Simulation summary

HSE06 hybrid DFT gives a (010)-oriented Cd5S2Se2Te surface (space group Cm) (4.3 Å film) a calculated minimum direct band gap of 2.887 eV.
HSEsol gives Y2ScInN4 (space group Pmm2) a calculated minimum direct band gap of 1.502 eV.